First-principles data

| Formula | Space group | Method | Real relative permittivity (n² − k²) at 633 nm | Imaginary permittivity ε″ at 633 nm |
|---|---|---|---|---|
| Yb3Rh3Ga8 | Immm | r²SCAN | -1.9 | 18 |